double perovskite MgLa₂TiO₆, +3% uniaxial strain along [100], other dimensions held by GGA-PBE → strain energy per atom 9.110 meV per atom, uniaxial stress σ (positive in tension) 7.772 GPa
MgCu3O4 [P-43m], at 16 GPa by vdW-DF-cx → electronic density of states near the Fermi level (within about 0.2 eV) 1.026 states/eV per atom, largest atomic spin magnetic moment 0.000 Bohr magnetons
ordered InSe₀.₇₅S₀.₂₅ [P6̄m2] by PBE+D3(BJ) → calculated electronic band gap 0.43 eV
AgCu₁₁Al₄ [P4̄m2], at 9 GPa by EAM (force field) → mean atomic volume 12.3 A^3/atom